Calculated properties

Crystal & Symmetry & System & Functional & Remark & Result \\
\hline
gas-phase reaction Li(mmp) → Li + mmp & - & mmp: 1-methoxy-2-methyl-2-propoxo & PBE0-D3(BJ) & - & shortest Li-O distance to the leaving ligand in the reactant 1.695 Å; maximum Li-O distance to the leaving ligand in the reactant 1.906 Å; total Mayer-Wiberg bond order to the leaving ligand 0.28; q_Bader(LG), reactant (LG = leaving group) -0.91 e; electronic dissociation energy to frozen fragments 421 kJ mol⁻¹ \\
amorphous SiO2 with 4.1 OH per nm² & - & reaction O-H* + RuCpEt(CO)2 → O-Ru(C5H5)(CO)2* + C2H6 (RuCpEt(CO)2 = dicarbonyl(cyclopentadienyl)(ethyl)ruthenium) at a full inhibitor layer of (dimethylamino)trimethylsilane (bound by SiMe3(NMe2) + H* → SiC3H9* + C2H7N; 2.8 per nm²), less one molecule per cell,, 1.45 nm² cell, gas at 10 Pa & transition-state theory on HSE06-D3(BJ)//r²SCAN+rVV10 & not checked against measurements; a spectator ligand has slipped on or left its metal; one patch of a glass that a learned potential made; the slab has a lower form; with estimated vibrations & common logarithm of the forward reaction rate coefficient (per second, from the adsorbed state) at 250 °C -13.9 \\
an extra Ga atom in amorphous Al2O3 & - & charge 0, mean over cells' lowest sites & r2SCAN meta-GGA & not checked against measurements; a learned potential made the glass; charge or spin leaves the guest in some cells & solution energy relative to bulk Ga 2.49 eV; solution energy (atomic Ga reference) -0.35 eV \\
OH-terminated amorphous HfO2 (6.7 OH nm⁻²) & - & reaction O-[C4H12NSi]* + Hf(NEtMe)4 → O-Hf(NEtMe)3* + [C4H12NSi]NEtMe (Hf(NEtMe)4 = tetrakis(ethylmethylamido)hafnium) at a full inhibitor layer of bis(dimethylamino)dimethylsilane (bound by SiMe2(NMe2)2 + H* → SiC4H12N* + C2H7N; 1.7 per nm²), 1.19 nm² surface unit cell, gas-phase pressure of 10 Pa & transition-state theory on HSE06-D3(BJ)//r²SCAN+rVV10 & not checked against measurements; a higher saddle may lie on the way; from a constrained structure, not a true saddle; one patch of a glass that a learned potential made; other bonds change too; the true top may be higher; with estimated vibrations & log10 of the net rate per site in s⁻¹ at 150 °C, ignoring competing reactions -17.6; log10 of the net rate per site in s⁻¹ at 250 °C, ignoring competing reactions -15.3; log10 of the net rate per site in s⁻¹ at 350 °C, ignoring competing reactions -13.7 \\
Si-N bond breaking by H2O (H3PO4-assisted, aqueous, Si3N4 cluster model Si(NHSiH3)2(NH2)-NHSiH3) & - & plus 3 explicit H2O, etchant conc. 1 M, proceeding associatively & B3LYP-D4/C-PCM & this method missed its lab check; probably overstates the barrier, as another protonated group would leave first; another path, with a much lower barrier, may be taken instead; ωB97M-V's Si-N barriers are far below those from measured etch rates & ΔG at 25 °C from the lower to the upper of the two points defining the ωB97M-V barrier 53.4 kJ mol⁻¹ \\
the reaction AlH(CH3)2F* + TiF3* → Ti(CH3)F3* + AlH(CH3)F* on Al-terminated Al3Ti(110) & - & - & harmonic transition-state theory on r²SCAN+rVV10//rev-vdW-DF2 & the same calculation in rev-vdW-DF2 missed its lab check on barriers & log10(k_rev/s⁻¹) at 300 °C, per site at unit coverages 4.0 \\
transition state of the gas-phase oxidative addition Ir(MeCp) + H2O → IrH(MeCp)(OH) & - & on the triplet surface & ωB97X-D3(BJ) & - & imag. freq. (abs. value) 1299 cm⁻¹; net Hirshfeld charge on the first reactant moiety 0.04 e; net unpaired spin population on the atoms from the first reactant 1.72 \\
InGaZnO4 (amorphous, quench rate = 270 K/ps) & - & O atom (bonded to 1 In and 3 Zn; 2.90 Å from the defect) at interstitial H (charge -1; as H on metal; nearest metals Zn at 1.7 Å, In at 1.9 Å, Zn at 2.6 Å, Ga at 2.8 Å and Ga at 3.0 Å) & LAK on r²SCAN geometries & such values missed their lab check; a learned potential made the glass; usually not the lowest form at this charge & ¹⁷O quadrupole coupling C_Q (eQV_zz/h) -2.21 MHz \\
Co at the Σ3 (111)[1-10] symmetric tilt grain boundary in fcc Cu & - & one solute atom per 0.66 nm² & DFT (PBEsol) & only its sign in r2SCAN was checked against measurements & Rice-Wang embrittlement energy per solute atom, signed negative for embrittlers and positive for cohesion enhancers, solute at its lowest-energy site on either fracture surface 0.04 eV \\
an intermediate of the gas-phase ligand exchange ZrF4 + Al(CH3)2Cl → ZrClF3 + Al(CH3)2F & - & singlet, with both the old and the new bonds & ωB97X-D3(BJ) & - & Zr–F separation for the bond that undergoes scission in the reaction 2.15 Å; zirconium-fluorine bond order from Mayer analysis for the bond that the reaction breaks 0.37; Al–Cl separation for the bond that undergoes scission in the reaction 2.34 Å; aluminum-chlorine bond order from Mayer analysis for the bond that the reaction breaks 0.52; distance between the Zr and Cl atoms that become bonded in the reaction 2.53 Å; Mayer bond order (MBO) of the Zr–Cl bond created during the reaction 0.61 \\
methylated silica glass (SiCOH) with three Si atoms per methyl group (simulation cell Si30C10O55H30) & - & reaction Si-CH3 + NH3 → Si-NH2 + CH4 of one molecule with one Si-CH3 bond, attack at the Si of one SiO3C1 unit, 1.83 Å bond taken as typical, leaving C attached to 3 H and 1 Si at 109°, 111° and 112° to this bond & PBE0-D3(BJ) on r²SCAN+rVV10 geometries & barely checked against measurements; the glass is a bond-switching model; probably about 0.2 eV too low, to judge by coupled cluster on molecules & TS energy (relative to the isolated molecule and bare glass) 2.27 eV; activation energy E_a from the lowest-energy pre-reaction state at the bond 2.65 eV \\
clean silicon (001) 2×1 surface under an equibiaxial in-plane strain of +1.5% & - & reaction Ge2H6(g) → GeH3* + GeH3* (dissociative adsorption; the two halves go to facing atoms of two dimer rows) at whichever two nearby dimer atoms give the lowest path (bare Si and bare Si), periodic surface cell, 2.44 nm² & transition-state theory on HSE06-D3(BJ)//r²SCAN+rVV10 & r2SCAN+rVV10 missed its lab check on barriers; a barrierless path may exist; a spin crossing wasn't calculated; the path was followed in a higher electronic state & base-10 logarithm of the rate constant (s⁻¹) at 800 °C, with the adsorbed state as the initial state 10.8; base-10 logarithm of the rate constant (s⁻¹) at 1000 °C, with the adsorbed state as the initial state 11.1 \\
cubic InP & F-43m & Al dopant on an In site, neutral charge state, defect density 1×10²⁰ cm⁻³ & HSE06 (partly with r²SCAN force constants) + T-matrix and Boltzmann transport & the same calculation in r2SCAN missed its lab check & average phonon-defect scattering rate at 0.5 THz due to force-constant changes only 0.0033 ns⁻¹; average phonon-defect scattering rate at 1 THz due to force-constant changes only 0.087 ns⁻¹; average phonon-defect scattering rate at 1.5 THz due to force-constant changes only 1.1 ns⁻¹; average phonon-defect scattering rate at 2 THz due to force-constant changes only 9.7 ns⁻¹; average phonon-defect scattering rate at 3 THz due to force-constant changes only 31 ns⁻¹ \\
4-atom rhodium nucleus on the clean GaN(10-10) surface & - & putative global minimum, unreacted with the surface & r²SCAN+rVV10 & this method missed its lab check; a larger cell may hold a lower, longer shape & cluster binding energy per atom vs. separated adatoms on the surface (positive = bound) 0.88 eV; single-atom removal energy, referenced to an isolated adatom on the surface 1.16 eV; energy per atom relative to the bulk metal 1.77 eV; energy released per atom on forming the adsorbed cluster from free gas-phase atoms (positive if exothermic) 4.02 eV; energy required to break up into separate 2- and 2-atom clusters on the surface 0.74 eV \\
gaseous Sr(dmae)2 & - & dmae: 2-dimethylaminoethoxo & PBE0-D3(BJ) & - & dipole moment μ 3.90 D; E_HOMO -5.64 eV; calculated E_gap (HOMO-LUMO) 4.76 eV; ZPE 751.6 kJ mol⁻¹; S°(298 K) 551 J/(mol K); harmonic wavenumber of the strongest infrared band 2976 cm⁻¹ \\
CHC(C)O adsorbed on Mo(111) & - & - & r²SCAN+rVV10//rev-vdW-DF2 & the same calculation in rev-vdW-DF2 missed its lab check & energy of formation from CH4(g), H2O(g) and H2(g) 2.53 eV \\
(0001) surface of β-Si3N4 with 6.0 OH and 6.0 NH groups per square nanometre & - & reaction O-H* + HfCpCl3 → O-Hf(C5H5)Cl2* + HCl (HfCpCl3 = trichloro(cyclopentadienyl)hafnium), simulation cell cross-section 1.50 nm² & rev-vdW-DF2//r²SCAN+rVV10 & r2SCAN+rVV10 missed its lab check on barriers; the slab has a lower form & saddle-point energy relative to the isolated reactants 0.06 eV \\
B4C & Cm & Cu interstitial & HSE06 hybrid DFT & - & shortest Cu–B separation, defect charge +1 1.98 Å; shortest Cu–B separation, defect charge -1 1.94 Å \\
NiAl & Pm-3m & free-standing 1.82 nm thick (110) film, 9 atomic layers, with 8.6 N atoms/nm² adsorbed in an ordered layer on the top face, 300 K, current along [001] & PBEsol on rescaled r²SCAN geometries & not checked against measurements & ballistic Landauer conductance per width 18.0 G₀/nm; specific ballistic conductance G_b/A 0.764 ×10¹⁵ S/m²; ballistic conductance per unit area normalised by its bulk value 0.768; fraction of bulk conductivity at the same constant scattering time 0.560; ballistic conductance relative to the clean film along the same crystal direction 0.762 \\
β-ZrF4(100) with one added ZrF4 unit & - & reaction Zr* + F* + Hhfac(g) → Zr(hfac)* + HF(g) at the added Zr atom (originally bonded to 6 F), 1.54 nm² cell & ωB97M-V//r²SCAN+rVV10 & not checked against measurements & energy change on ligand uptake -0.60 eV \\
hydroxylated monoclinic ZrO2(-111), with 4.5 bridging OH per nm² & - & reaction O-H* + MoO2Cl2 → O-MoO2Cl* + HCl at a full inhibitor layer of butanethiol (bound by BuSH + OH* → C4H9S* + H2O; 3.0 per nm²), 1.33 nm² cell, gas at 10 Pa & transition-state theory on HSE06-D3(BJ)//r²SCAN+rVV10 & not checked against measurements; from a constrained structure, not a true saddle; the products lie above the transition state; with estimated vibrations & log10 of the reactive sticking probability at 400 °C 0.0 \\
a-InGaO (In:Ga = 1:5) & - & O atom (bonded to 1 In and 2 Ga at 1.83 to 2.18 Å), pristine structure from quench run 1 & LAK on r²SCAN geometries & such values missed their lab check; a learned potential made the glass & ¹⁷O quadrupole coupling C_Q (eQV_zz/h) 3.46 MHz \\
rocksalt MgO & - & C dopant on an O site, lowest-energy structure taken separately for each charge & HSE06 hybrid DFT & not checked against measurements & triply degenerate eigenvalue of the elastic dipole tensor (q = -2, E_F = E_v, > 0 for dilatation of the crystal) 16.5 eV \\
transition state in the aqueous oxidation of the Ge-Ge bond of Ge(GeH3)2(OH)-GeH3 (a cluster model of germanium) by HO2⁻ & - & 3 further explicit waters, etchant at 1 mol/L, one-step oxidation; at this point: 2 Ge-O bonds form, Ge-Ge breaks, O-O breaks and H transfer & ωB97M-V/SMD//B3LYP-D4 & - & WBI(Ge–Ge_leaving) 0.62; IAO atomic charge at the Ge centre 0.66 e; IAO charge on the leaving Ge 0.15 e; Wiberg bond index of the forming Ge–O bond 0.56 \\